Computed values

Calculations on LiSr2Ge3 (Fddd) (relaxed using the r2SCAN functional, a the shortest axis and c the longest) with r2SCAN meta-GGA (remark: its Fermi surface is small, so slight doping could change this greatly) yield a mean Fermi velocity of 2.24 ×10⁵ m/s.
With r2SCAN with spin–orbit coupling, we obtain for BaZnPb (P63/mmc) (r2SCAN-optimized geometry) a mean Fermi velocity of 3.54 ×10⁵ m/s.
With GGA-PBEsol, we obtain for cubic Laves phase TaCr2 (r2SCAN-optimized geometry) a mean Fermi velocity of 3.21 ×10⁵ m/s.
Calculations on CsCl-type HfRh (r2SCAN-optimized geometry) with r2SCAN with spin–orbit coupling (remark: the lattice has imaginary phonons at 295 K in one or more functionals) yield a mean Fermi velocity of 6.13 ×10⁵ m/s.